Calculated properties

With PET-OMAD-S (machine-learned potential), we obtain for orthorhombic Pt5Si3 in Pbam a bulk modulus B of 199 GPa.